DFT results

crystal, symmetry, case, theory, remark, isotropic ⁷³Ge hyperfine constant [MHz], uniaxial part (A∥ − A_iso)/2 of the Ge-73 hyperfine tensor [MHz]
diamond-cubic Ge, Fd-3m, "vanadium (V, which isn't a vacancy) on Ge's site, at the measured lattice, charge -1, spin 1, about Td symmetry, nucleus: Ge with 4 Ge at 2.44 to 2.45 Å, 6.19 Å from the atom with the most spin, mean of 12 alike", hybrid DFT (HSE06), the isotropic part lacks core polarization, 1.42, 0.12